With SevenNet-l3i5 (machine-learned potential), we obtain for MnMoN2 in #187 (+2% biaxial strain parallel to (11-20)) an elastic strain energy of 12.05 meV per atom and an average in-plane normal stress (+ tensile, − compressive) of 9.711 GPa. With PET-MAD-S 1.6 (machine-learned potential), we obtain for ZrNbCN in #160 ([11-20] axis strained by +3%, remaining dimensions unchanged) an elastic strain energy of 13.66 meV per atom and a σ_uniaxial (tensile > 0) of 11.90 GPa. With PET-MAD-S 1.6 (machine-learned potential), we obtain for calcite-type gallium borate (+3% biaxial strain parallel to (10-10)) an elastic strain energy of 16.79 meV per atom and an average in-plane normal stress (+ tensile, − compressive) of 9.726 GPa. With PBEsol, we obtain for Ba2H3NO6 in P-62m (+1.2% biaxial strain in the (0001) plane) an elastic strain energy of 0.820 meV per atom and an average in-plane normal stress (+ tensile, − compressive) of 1.174 GPa. Calculations on Ge3Si3N8 in #174 (+2% [0001] uniaxial strain) with PET-OMat-S (machine-learned potential) yield an elastic strain energy of 5.757 meV per atom and a σ_uniaxial (tensile > 0) of 7.887 GPa. Calculations on Mg3ZnS4 in Pm-3m (-2.25% biaxial strain in the (001) plane, other dimensions held) with PBE yield an elastic strain energy of 11.07 meV per atom and an average in-plane normal stress (+ tensile, − compressive) of -4.782 GPa. With MACE-MPA-0 (machine-learned potential), we obtain for a two-dimensional crystal of HfZrS4 (uniaxially strained by +2.4% along a shortest lattice vector) an elastic strain energy of 4.810 meV per atom and an in-plane uniaxial stress (+ tensile, − compressive) of 1.602 N/m. With PBEsol, we obtain for BaTe2 in I4/mcm (-1% biaxial strain in the (001) plane) an elastic strain energy of 1.527 meV per atom and an average in-plane normal stress (+ tensile, − compressive) of -0.641 GPa. With WC, we obtain for KYS2 in #166 ([11-20] axis strained by +1.5%, remaining dimensions unchanged) an elastic strain energy of 1.710 meV per atom and a σ_uniaxial (tensile > 0) of 1.427 GPa. Calculations on SrPbF4 in #166 (+1% biaxial strain parallel to (0001)) with PBE yield an elastic strain energy of 0.702 meV per atom and an average in-plane normal stress (+ tensile, − compressive) of 0.932 GPa. Calculations on Ca2Pb3SnSb2 in #115 (shear strain of +2.25% between the [110] and [001] directions) with PET-OMAD-S (machine-learned potential) yield an elastic strain energy of 0.901 meV per atom and a tangential stress of 0.466 GPa. With MACE-MPA-0 (machine-learned potential), we obtain for CePbGa2O6 in R32 (-2.25% uniaxial strain along [0001], other dimensions held) an elastic strain energy of 5.023 meV per atom and a σ_uniaxial (tensile > 0) of -6.005 GPa. With PET-OMat-S+D3(BJ) (machine-learned potential), we obtain for Ga5AlN6 in #156 (-1% biaxial strain parallel to (0001)) an elastic strain energy of 3.033 meV per atom and an average in-plane normal stress (+ tensile, − compressive) of -4.408 GPa. With PET-OMAD-S (machine-learned potential), we obtain for HfZr3WC5 in R3m (+3% uniaxial strain along [11-20], other dimensions held) an elastic strain energy of 14.35 meV per atom and a σ_uniaxial (tensile > 0) of 12.45 GPa. Calculations on In8TeS3Se4 in P3m1 (+2% uniaxial strain along [1-100]) with r²SCAN+D3(BJ) yield an elastic strain energy of 2.163 meV per atom and a σ_uniaxial (tensile > 0) of 1.207 GPa. With PET-OMat-S (machine-learned potential), we obtain for zinc selenide (under biaxial strain of +1% in the (001) plane, other dimensions fixed) an elastic strain energy of 1.795 meV per atom and an average in-plane normal stress (+ tensile, − compressive) of 1.186 GPa. Calculations on zinc sulfide in #186 (+0.75% [0001] uniaxial strain) with PBEsol yield an elastic strain energy of 0.311 meV per atom and a σ_uniaxial (tensile > 0) of 0.893 GPa. Calculations on L12 Pt3Al (+1.6% biaxial strain parallel to (001)) with PET-OMat-S (machine-learned potential) yield an elastic strain energy of 5.201 meV per atom and an average in-plane normal stress (+ tensile, − compressive) of 3.293 GPa. With SevenNet-0+D3(BJ) (machine-learned potential), we obtain for RbKSn2O3 in R-3m (-0.5% biaxial strain in the (0001) plane) an elastic strain energy of 0.321 meV per atom and an average in-plane normal stress (+ tensile, − compressive) of -0.488 GPa. Calculations on InGaAl2O6 in #146 ([0001] axis strained by +2%, remaining dimensions unchanged) with r2SCAN yield an elastic strain energy of 4.304 meV per atom and a σ_uniaxial (tensile > 0) of 6.995 GPa. With PET-MAD-S 1.6 (machine-learned potential), we obtain for Rb2Pd3Se4 in #70 (+2% [010] uniaxial strain) an elastic strain energy of 0.779 meV per atom and a σ_uniaxial (tensile > 0) of 0.443 GPa. With PET-OMAD-S (machine-learned potential), we obtain for Si7C in #215 (+3% [001] uniaxial strain) an elastic strain energy of 5.793 meV per atom and a σ_uniaxial (tensile > 0) of 3.702 GPa. Calculations on hafnium titanate in #30 (-2.4% biaxial strain parallel to (001)) with RPBE yield an elastic strain energy of 14.23 meV per atom and an average in-plane normal stress (+ tensile, − compressive) of -7.775 GPa. Calculations on a two-dimensional crystal of HfZrTe2Se2 (biaxial in-plane strain ε = +0.8%) with WC yield an elastic strain energy of 1.294 meV per atom and an average in-plane stress σ_2D (+ tensile, − compressive) of 0.595 N/m. Calculations on Hg-1223 (HgBa2Ca2Cu3O8) (-0.5% biaxial strain parallel to (001)) with PET-OMAD-S (machine-learned potential) yield an elastic strain energy of 0.638 meV per atom and an average in-plane normal stress (+ tensile, − compressive) of -1.415 GPa. Calculations on Fe3Co2Ni in #123 (+3% biaxial strain parallel to (001)) with PET-OMat-S (machine-learned potential) yield an elastic strain energy of 9.579 meV per atom and an average in-plane normal stress (+ tensile, − compressive) of 5.272 GPa. Calculations on CdMgSTe in #160 (+1% biaxial strain parallel to (10-10)) with PET-MAD-S 1.6 (machine-learned potential) yield an elastic strain energy of 1.369 meV per atom and an average in-plane normal stress (+ tensile, − compressive) of 0.746 GPa. Calculations on BaSrCu2O4 in #38 (+0.8% [100] uniaxial strain) with MACE-MPA-0 (machine-learned potential) yield an elastic strain energy of 0.449 meV per atom and a σ_uniaxial (tensile > 0) of 1.121 GPa. With PET-OMat-S (machine-learned potential), we obtain for RuNiGa2 in #123 (shear strain of +1.5% between the [100] and [001] directions) an elastic strain energy of 0.650 meV per atom and a tangential stress of 1.040 GPa. Calculations on Ga3AlO6 in #8 (under biaxial strain of -2.4% in the (100) plane, other dimensions fixed) with MACE-MPA-0 (machine-learned potential) yield an elastic strain energy of 15.65 meV per atom and an average in-plane normal stress (+ tensile, − compressive) of -10.31 GPa. Calculations on magnesium metagermanate in #12 (-3% biaxial strain parallel to (001)) with PBEsol yield an elastic strain energy of 13.73 meV per atom and an average in-plane normal stress (+ tensile, − compressive) of -7.558 GPa. With PET-OMat-S (machine-learned potential), we obtain for W in Im-3m (-1.5% biaxial strain in the (001) plane) an elastic strain energy of 12.45 meV per atom and an average in-plane normal stress (+ tensile, − compressive) of -8.331 GPa.